DFT results

crystal & space group & case & method & remark & result \\
\hline
ScGaAlN3 & I4mm & -1.6% uniaxial strain along [001] & vdW-DF-C09 & - & mean atomic volume 9.8 A^3/atom \\
NaAsS2 & C2/c & - & PET-MAD-S 1.6 (machine-learned potential) & without LO-TO splitting & maximum zone-center phonon frequency (no LO-TO splitting) 361 cm⁻¹ \\
Ti2RhPtGe2 & P-6m2 & - & HSE06 & - & DOS near E$_{F}$ (about ±0.2 eV) 0.445 states/eV per atom; polycrystalline shear modulus in the Voigt-Reuss-Hill approximation 57.31 GPa; VRH Young's modulus 156.1 GPa; stiffness matrix element C11 340.5 GPa; stiffness matrix element C12 165.4 GPa; stiffness matrix element C13 126.3 GPa \\
Ga5P3As2 & I-4m2 & - & PET-OMat-S (machine-learned potential) & - & mean atomic volume 22.0 A^3/atom \\
Ga$_{3}$Al$_{3}$P$_{4}$Bi$_{2}$ & #25 & - & PET-MAD-S 1.6 (machine-learned potential) & without LO-TO splitting & maximum zone-center phonon frequency (no LO-TO splitting) 430 cm⁻¹ \\
InGa$_{2}$P$_{3}$ & #36 & biaxially strained by -1.2% in the (100) plane & GGA-PBEsol & - & total energy per atom referenced to zero strain 3.235 meV per atom; mean in-plane normal stress in the tension-positive convention -1.999 GPa \\
Hf$_{2}$WIn & #123 & - & HSE06 & - & lowest zone-centre optic mode frequency (negative when imaginary) 94.16 cm⁻¹ \\
ordered Sn$_{0.6}$Si$_{0.4}$ & #141 & - & AM05 & - & calculated VBM–CBM gap 0.00 eV \\
Zr$_{4}$CoAg & #123 & - & WC & - & DOS near E$_{F}$ (about ±0.2 eV) 0.672 states/eV per atom; electron spin polarization in an energy window around E$_{F}$ -3.06 %; highest spin moment of any atom 0.844 Bohr magnetons \\
Co3Si & P63/mmc & -1.2% uniaxial strain along [0001] & PET-MAD-S 1.6 (machine-learned potential) & - & total energy per atom referenced to zero strain 1.838 meV per atom; uniaxial stress (tension positive) -4.795 GPa \\
2H-barium nickelate & - & biaxially strained by -0.75% in the (10$\bar{1}$0) plane & r²SCAN & without LO-TO splitting & maximum zone-center phonon frequency (no LO-TO splitting) 657 cm⁻¹ \\
Ru2CdAl3 & Cmmm & - & SevenNet-l3i5 (machine-learned potential) & - & formation energy per atom -0.49 eV atom⁻¹ \\
ZrS$_{2}$ (zirconium disulfide) & #186 & cell parameters taken from VS$_{2}$ & r²SCAN+rVV10 & - & avg. NN distance r$_{NN}$ 2.472 angstrom; mean distance d$_{avg}$ of the 6 nearest atoms from the Zr site 2.474 angstrom \\
ScZnAlO$_{4}$ & #160 & - & GGA-PBEsol & - & formation energy per atom -2.83 eV atom⁻¹ \\
CoCuCrS$_{4}$ & #16 & - & PBEsol+DMFT & - & maximum PM-phase persistent d-shell moment 1.363 Bohr magnetons; highest instantaneous on-site magnetic moment of the d electrons 1.891 Bohr magnetons \\
ErZnAsO & #166 & - & r²SCAN & - & magnetization M 0.73 μB/atom \\